DFT results

Ag₃Sb in contact with 4H-SiC(0001); r2SCAN meta-GGA; interfacial energy: 1.84 J/m2